Calculated properties

[r2SCAN meta-GGA] N at the coincidence-site interface joining Cu(001) to TiN(001), minimum-energy site, areal solute density 1/0.83 nm⁻², commensurate 13:9 surface cells, θ = 33.7°, ε(TiN) = 1.5%, 1.5% (remark: an idealized interface, with no sites tried inside the TiN): closest N-Ti separation at the solute atom = 1.90 Å, closest N-Cu separation at the solute atom = 1.97 Å, QTAIM charge of the N solute = -1.39 e, Voronoi cell volume of the N solute = 8.1 Å³